With r²SCAN, we obtain for Y11TcF36 (P1) an average volume per atom of 11.5 A^3/atom.